Crystal, Symmetry, System, Theory, Result
hexagonal CaCuB (calcium copper boride), P-6m2, -, PET-OMat-S (machine-learned potential), Voigt–Reuss–Hill shear modulus 28.01 GPa; polycrystalline Young's modulus (Hill) 74.91 GPa; elastic constant C11 120.4 GPa; elastic constant C12 86.55 GPa; elastic constant C13 43.19 GPa; elastic constant C33 113.5 GPa
rhombohedral Pd2CuSn4 intermetallic, R-3m, at 3 GPa, PBEsol, minimum optical phonon frequency ω_min at the Γ point (imaginary modes negative) 56.95 cm^-1